| formula | symmetry | case | method | remark | result |
|---|---|---|---|---|---|
| baddeleyite-type HfO₂ | - | pair made of sulfur substituting for oxygen and tantalum substituting for hafnium (S_O–Ta_Hf), charge -1, spin 1, on the O site with 3 Hf at a mean 2.08 Å, about C1 symmetry, nucleus: O with 3 Hf at 2.12 to 2.24 Å and 1 Ta at 2.16 Å, 2.16 Å from the atom with the most spin | DD-PBE0 on HSE06 geometries | - | isotropic hyperfine parameter a for ¹⁷O 0.05 MHz; ¹⁷O anisotropic hfi parameter (A∥ − a)/2 -2.67 MHz; eQV_zz/h at the ¹⁷O nucleus -0.78 MHz; Voronoi atomic spin population ρ 0.081 electrons |
| theta-Al₂O₃ | - | pair made of fluorine substituting for oxygen and the hydrogen interstitial (F_O–Hᵢ), charge +1, spin 1/2, on the O site with 3 Al at a mean 1.83 Å, about C1 symmetry, nucleus: O with 1 H at 1.44 Å and 3 Al at 1.79 to 1.94 Å, 1.44 Å from the atom with the most spin | PBEsol on HSE06 geometries | this charge is never the stable one | isotropic hyperfine parameter a for ¹⁷O -144 MHz; ¹⁷O anisotropic hfi parameter (A∥ − a)/2 -33.9 MHz; eQV_zz/h at the ¹⁷O nucleus 1.06 MHz; Voronoi atomic spin population ρ 0.212 electrons |
| ordered Hf₀.₅Zr₀.₅O₂ | #7 | yttrium substituting for zirconium (Y_Zr), polar orthorhombic phase, Hf and Zr in alternate (001) planes, charge +1, spin 1, about C1 symmetry, nucleus: O with 2 Hf at 2.11 to 2.15 Å, 1 O at 2.34 Å and 1 Y at 2.39 Å, 2.95 Å from the atom with the most spin | PBEsol on HSE06 geometries | a lower, rearranged state exists | isotropic hyperfine parameter a for ¹⁷O -14.4 MHz; ¹⁷O anisotropic hfi parameter (A∥ − a)/2 -35.4 MHz; eQV_zz/h at the ¹⁷O nucleus -7.12 MHz; Voronoi atomic spin population ρ 0.468 electrons |
| alpha-quartz GeO2 | P3121 | Y on Ge's site next to a vacancy of O, charge 0, spin 1/2, about C1 symmetry, nucleus: O with 2 Ge at 1.79 to 1.82 Å and 1 Y at 2.62 Å, part of the defect, 1.82 Å from the atom with the most spin | r2SCAN on HSE06 geometries | this charge is never the stable one; in a test radical the isotropic part was over 25% off the all-electron value | isotropic hyperfine parameter a for ¹⁷O -61.8 MHz; ¹⁷O anisotropic hfi parameter (A∥ − a)/2 -21.4 MHz |
| monoclinic ZrO₂ | - | pair made of chlorine substituting for oxygen and nitrogen substituting for oxygen (Cl_O–N_O), charge +1, spin 1/2, on the O site with 3 Zr at a mean 2.09 Å and the O site with 3 Zr at a mean 2.09 Å, about C1 symmetry, nucleus: O with 3 Zr at 2.10 to 2.13 Å, 2.72 Å from the atom with the most spin | DD-PBE0 on HSE06 geometries | this charge is never the stable one | isotropic hyperfine parameter a for ¹⁷O -17.6 MHz; ¹⁷O anisotropic hfi parameter (A∥ − a)/2 -6.45 MHz; eQV_zz/h at the ¹⁷O nucleus 1.52 MHz; Voronoi atomic spin population ρ 0.040 electrons |
| periclase (MgO) | - | pair made of nitrogen substituting for oxygen and titanium substituting for magnesium (N_O–Ti_Mg), charge -1, spin 1, about C2 symmetry, nucleus: O with 6 Mg at 2.09 to 2.12 Å, 4.71 Å from the atom with the most spin, mean of 4 alike | DD-PBE0 on HSE06 geometries | - | isotropic hyperfine parameter a for ¹⁷O -0.35 MHz; ¹⁷O anisotropic hfi parameter (A∥ − a)/2 -0.12 MHz; eQV_zz/h at the ¹⁷O nucleus 0.12 MHz; Voronoi atomic spin population ρ 0.001 electrons |
| Si₂N₂O | #36 | pair made of aluminum substituting for silicon and phosphorus substituting for silicon (Al_Si–P_Si), charge +1, spin 1/2, about C1 symmetry, nucleus: O with 2 Si at 1.61 to 1.64 Å, 2.65 Å from the atom with the most spin | PBEsol on HSE06 geometries | - | isotropic hyperfine parameter a for ¹⁷O -5.25 MHz; ¹⁷O anisotropic hfi parameter (A∥ − a)/2 -4.81 MHz; eQV_zz/h at the ¹⁷O nucleus -4.58 MHz; Voronoi atomic spin population ρ 0.027 electrons |
| hafnon (HfSiO₄) | - | nickel substituting for hafnium (Ni_Hf), charge -2, spin 1, about C2v symmetry, nucleus: O with 1 Si at 1.61 Å, 1 Hf at 2.16 Å and 1 Ni at 2.20 Å, 2.2 Å from the atom with the most spin, mean of 2 alike | DD-PBE0 on HSE06 geometries | - | isotropic hyperfine parameter a for ¹⁷O -13.4 MHz; ¹⁷O anisotropic hfi parameter (A∥ − a)/2 -2.14 MHz; Voronoi atomic spin population ρ 0.017 electrons |
| β-Ga₂O₃ | #12 | antimony substituting for gallium (Sb_Ga), charge +1, spin 1/2, on the Ga site with 6 O at a mean 2.00 Å, about Cs symmetry, nucleus: O with 2 Ga at 1.86 to 1.99 Å and 1 Sb at 2.05 Å, 2.05 Å from the atom with the most spin, mean of 2 alike | DD-PBE0 on HSE06 geometries | this charge is never the stable one | isotropic hyperfine parameter a for ¹⁷O -109 MHz; ¹⁷O anisotropic hfi parameter (A∥ − a)/2 -16.7 MHz; eQV_zz/h at the ¹⁷O nucleus 5.56 MHz; Voronoi atomic spin population ρ 0.103 electrons |